First-principles data

compound & symmetry & theory & remark & structural energy difference relative to the Pnnm form [meV per atom] \\
\hline
fluorite-type SrCl2 & - & PBEsol & - & -56.82 \\
Al2SiO5 & Cmcm & PET-OMat-S (machine-learned potential) & - & 108.0 \\
InS & P63mc & PBE & doubtful: it includes the strain energy of another functional's geometry & 212.3 \\
PtGe2 & I4/mmm & PET-OMat-S (machine-learned potential) & - & 340.8 \\